Simulation summary

[LDA] Y2Ni2Ge, slab cut parallel to the (100) plane, film thickness ~8 Å, plane indexed on the ordered lattice: work function = 3.8 eV